- zircon GdVO4(100)/cubic PbTe(110) heterostructure: r2SCAN+rVV10 with HSE06 band edges (remark: 4f levels left out; this method missed its lab check) conduction-band edge of GdVO4 above that of PbTe 0.50 eV
- P3121 BaZnO2(01-12) on Fm-3m PbS(100): r2SCAN+rVV10 with HSE06 band edges (remark: this method missed its lab check) conduction-band edge of BaZnO2 above that of PbS 1.91 eV
- tetragonal AgYTe2(101)/cubic PbS(111) heterostructure: r2SCAN+rVV10 with HSE06 band edges (remark: this method missed its lab check) conduction-band edge of AgYTe2 above that of PbS 0.25 eV
- cubic Bi4Si3O12(110)/cubic In2O3(110) heterostructure: r2SCAN+rVV10 with HSE06 band edges (remark: this method missed its lab check) conduction-band edge of Bi4Si3O12 above that of In2O3 2.85 eV
- Pmc21 ScAlN2(010) [wurtzite (10-10)] on Fm-3m PbSe(100): r2SCAN+rVV10 with HSE06 band edges (remark: this method missed its lab check) conduction-band edge of ScAlN2 above that of PbSe 2.78 eV
- rhombohedral CaCN2(01-12)/tetragonal Bi2O2Se(101) heterostructure: r2SCAN+rVV10 with HSE06 band edges (remark: this method missed its lab check) conduction-band edge of CaCN2 above that of Bi2O2Se 3.43 eV
- rhombohedral TlBiS2(0001)/cubic Na2S(111) heterostructure: r2SCAN+rVV10 with HSE06 band edges (remark: this method missed its lab check) conduction-band edge of TlBiS2 above that of Na2S -1.78 eV
- trigonal La2O2Se(01-11)/matlockite-type PbBrF(001) heterostructure: r2SCAN+rVV10 with HSE06 band edges conduction-band edge of La2O2Se above that of PbBrF 1.38 eV